Computed values

According to PBEsol, Ba4HfSn2RuO12 (R-3m) has a magnetic moment of 0.10 Bohr magnetons per atom.

According to LDA, K2ZnCoH6 (P-3m1) has a magnetic moment of 0.00 Bohr magnetons per atom.